| formula | symmetry | system | theory | remark | result | measured |
|---|---|---|---|---|---|---|
| ordered Ga0.8Al0.2P | #119 | - | DFT-PBEsol | - | lowest optical phonon at the zone centre (negative if imaginary) 76.09 cm⁻¹; mean electronic relative permittivity 10.13; mean lattice thermal conductivity at 300 K 46.85 W/(m K); lattice thermal conductivity across the c axis at 300 K 53.86 W/(m K); mean lattice thermal conductivity at 300 K with a single isotope of each element 48.67 W/(m K); long-wavelength refractive index (mean over directions) 3.183 | - |
| Ag3Cd2BiO6 | C2/m | -2% biaxial strain in the (010) plane | DFT-PBEsol | without LO-TO splitting | highest zone-center phonon 589 cm-1 | - |
| ScAg4Al | #216 | - | DFT-PBEsol | - | longitudinal speed of sound in a polycrystal 4.636 km/s; transverse speed of sound in a polycrystal 2.370 km/s; elastic Debye temperature 301.1 K | - |
| YAgSn | #216 | - | hybrid DFT (HSE06) | - | density of states within about 0.2 eV of the Fermi level 0.095 states/eV per atom; shear modulus (Hill average) 38.20 GPa; Young's modulus (Hill average) 97.89 GPa; elastic constant C11 115.5 GPa; elastic constant C12 54.19 GPa; elastic constant C44 44.24 GPa | - |
| BeMgSn2P4 | #121 | at the lattice parameters of BeMgSn2As4 | DFT-PBEsol | - | lowest optical phonon at the zone centre (negative if imaginary) 89.07 cm⁻¹ | - |
| AgLa2Y | #99 | - | rMS-RPBEl | - | volume 31.0 Å³/atom | - |
| ordered HgSe0.2Te0.8 | #82 | - | PET-OMAD-S (machine-learned potential) | - | volume 33.4 Å³/atom | - |
| In3Al2GaSb6 | #157 | - | hybrid DFT (HSE06) | - | calculated band gap 0.77 eV | - |
| FeB | #63 | - | DFT (r2SCAN) | - | longest distance from Fe to its first shell of neighbours 2.186 Å | - |
| VTaCSe2 | #156 | - | DFT (LDA) | - | density of states within about 0.2 eV of the Fermi level 0.226 states/eV per atom | - |
| CsYSnCl6 | #149 | -0.75% (0001) biaxial strain | DFT (r2SCAN) | - | mean electronic relative permittivity 2.722; long-wavelength refractive index (mean over directions) 1.650; birefringence (extraordinary less ordinary index) -0.149 | - |
| Pd3O4 | #65 | - | DFT-PBEsol | - | density of states within about 0.4 eV of the Fermi level 0.456 states/eV per atom; highest zone-centre vibration of the computed cell 547.2 cm⁻¹ | - |
| InAlSe3 | #9 | - | MS2 | doubtful: it includes the strain energy of another functional's geometry | formation energy -0.74 eV/atom | - |
| Al2PSb | Pmc21 | +2.4% uniaxial strain along [001], other dimensions held | DFT (r2SCAN) | doubtful | mean electronic relative permittivity 9.074; long-wavelength refractive index (mean over directions) 3.012 | - |
| ordered CaSe0.5Te0.5 | #166 | - | PBEsol on HSE06 bands+SOC | - | electron mobility at 300 K (mean over directions) 76.15 cm²/(V s); electron mobility at 300 K (in the basal plane) 76.67 cm²/(V s); electron mobility at 300 K (along c) 75.12 cm²/(V s); hole mobility at 300 K (mean over directions) 62.79 cm²/(V s); hole mobility at 300 K (in the basal plane) 76.77 cm²/(V s); hole mobility at 300 K (along c) 34.84 cm²/(V s) | - |
| HfPt2S6 | #12 | - | rVV10 | - | volume 21.1 Å³/atom | - |
| Ba2ScAgO4 | P4/mmm | - | DFT (r2SCAN) | - | calculated smallest direct gap 2.468 eV | - |
| GaAl5SbAs5 | #156 | (0001) biaxial strain, ε_∥ = -4.5%, ε_⊥ = 0 | GFN1-xTB (tight binding) | - | lowest optical phonon at the zone centre (negative if imaginary) -51.39 cm⁻¹ | - |
| BaAlInSe2Te2 | Ama2 | - | r²SCAN+D3(BJ)-ATM | - | hole mass (harmonic mean over directions) 0.744 m_e; energy of mixing from BaAl2Se2Te2 and BaIn2Se2Te2 in the Cccm structure 5.061 meV/atom | - |
| GdIr3Pt2 | #191 | - | PBEsol+U | - | calculated band gap 0.00 eV | - |
| NbSbP2O10 | #99 | +1.6% (001) biaxial strain | HISS+SOC | - | calculated band gap 3.99 eV | - |
| Sr2SeH2 | #139 | +2.25% shear, axes [110] and [001] | DFT (r2SCAN) | - | mean distance to the nearest neighbour 2.611 Å; shortest distance from Se to its first shell of neighbours 3.269 Å; longest distance from Se to its first shell of neighbours 3.376 Å | - |
| MoSi2-type Au2Al | - | +1% (110) biaxial strain | hybrid DFT (HSE06) | - | lowest optical phonon at the zone centre (negative if imaginary) 76.41 cm⁻¹ | - |
| ordered In0.6Ga0.4As | #44 | - | mBJ | - | electron effective mass 0.06 m_e | In0.6Ga0.4As (alloy, F-43m): electron mass = 0.038 m_e (300 K, n-type, n = 1e18 to 1e19 cm-3, infrared reflectivity) |
| Ge2C | #119 | - | DFT (r2SCAN) | - | volume 15.1 Å³/atom | - |
| Ti3Al | #59 | - | PET-OMAD-S (machine-learned potential) | without LO-TO splitting | highest zone-center phonon 332 cm-1 | - |
| ZrTi2Te6 | #162 | - | r²SCAN+D3(BJ) | - | calculated band gap 0.00 eV | - |
| HfSeH2 | #160 | - | QSGW | - | calculated band gap 1.47 eV | - |
| InGa4P2As3 | #160 | (0001) biaxial strain, ε_∥ = +2.4%, ε_⊥ = 0 | DFT (r2SCAN) | - | lowest optical phonon at the zone centre (negative if imaginary) 44.18 cm⁻¹ | - |
| Ag2AsS3 | #44 | -4.5% (100) biaxial strain | PET-OMat-S (machine-learned potential) | - | volume 21.9 Å³/atom | - |
| Ti2NbAl5 | I4/mmm | - | hybrid DFT (HSE06) | - | calculated band gap 0.00 eV | - |
| ScTaGa | P4/nmm | - | hybrid DFT (HSE06) | - | density of states within about 0.4 eV of the Fermi level 0.409 states/eV per atom | - |